Simulation summary

Ba3O2(O2) (I4/mmm, No. 139), (110) facet by r²SCAN -> surface energy 0.5 J/m2
PtGe3O8 (100) surface (C2/m, No. 12) by PBEsol (remark: may be polar) -> surface energy 1.4 J/m2
Aurivillius-phase SrBi2Ta2O9 (Cmc21), (111) surface by r²SCAN -> surface energy 1.0 J/m2
La6Rh5 (11-21) surface (P-31m, No. 162) by r²SCAN -> surface energy 0.9 J/m2
Ti4ON (101) surface (I4_1md, No. 109) by r²SCAN -> surface energy 1.9 J/m2
Ta15C14 (Immm), (001) surface by r²SCAN -> surface energy 1.6 J/m2
PdV2O6 (010) surface (P-1, No. 2) by r2SCAN+U+rVV10 -> surface energy 0.3 J/m2
Li2Mg2Hg3Al2S9 (-111) surface (P1, No. 1) by r2SCAN+rVV10 (remark: perhaps lowered by a distortion) -> surface energy 0.7 J/m2
TiZnGa2 (001) surface (P4_2/mmc, No. 131) by r²SCAN -> surface energy 1.5 J/m2
Ta2V3S8 (100) surface (C2/m, No. 12) by r²SCAN -> surface energy 0.7 J/m2
phosphorus trioxide (100) surface (Cmcm, No. 63) by r²SCAN -> surface energy 0.0 J/m2
LiCuGa2O4 (10-1) surface (Pc, No. 7) by r²SCAN -> surface energy 1.2 J/m2
CsTaSb2 (101) surface (I-42d, No. 122) by r2SCAN+rVV10 (remark: may be polar) -> surface energy 0.4 J/m2
CuAl3PN5 (150) surface (C222_1, No. 20) by r²SCAN -> surface energy 2.4 J/m2
Ti2Ir (101) surface (I4/mmm, No. 139) by r²SCAN -> surface energy 2.6 J/m2
LiZnCl3 (0001) surface (R-3, No. 148) by r²SCAN -> surface energy 0.0 J/m2
Gd3AuO6 (P-1), (110) surface by r²SCAN -> surface energy 0.9 J/m2
pyrochlore-type scandium disilicate (110) surface by r²SCAN (remark: may be polar) -> surface energy 1.9 J/m2
YRh3O6 (101) surface (P2_12_12_1, No. 19) by r²SCAN (remark: may be polar) -> surface energy 1.9 J/m2
V3OsBe8 (P3m1), (10-10) surface by r²SCAN -> surface energy 3.2 J/m2
Nb4O5 (001) surface (I4/m, No. 87) by r²SCAN (remark: perhaps lowered by a distortion) -> surface energy 1.2 J/m2
LiBiO2(OH)2 (P21/c), (11-1) surface by r2SCAN+D4 -> surface energy 0.8 J/m2
Zr6RuO (P-1), (1-11) surface by r²SCAN -> surface energy 1.8 J/m2
KIrSeS (10-10) surface (P-3m1, No. 164) by r²SCAN -> surface energy 0.6 J/m2
LuHf2Re6 (10-14) surface (R-3m, No. 166) by r²SCAN -> surface energy 3.0 J/m2
Ba2Ca3Si2N6 (11-2) surface (C2/c, No. 15) by r²SCAN -> surface energy 1.0 J/m2
Zr2SiAs (P63/mmc), (10-10) surface by r²SCAN -> surface energy 1.2 J/m2
MnFe3Ga (11-1) surface (P2_1/m, No. 11) by r²SCAN -> surface energy 2.0 J/m2
FeB-type titanium monoboride (210) surface by r²SCAN -> surface energy 2.9 J/m2
ScZrAgGa (211) surface (F-43m, No. 216) by r²SCAN -> surface energy 1.5 J/m2
InGaAs2 (Pmc21), (110) surface by r2SCAN+rVV10 -> surface energy 0.6 J/m2
dichromium boride (110) surface (I4/mcm, No. 140), spin-unpolarized by r²SCAN -> surface energy 4.1 J/m2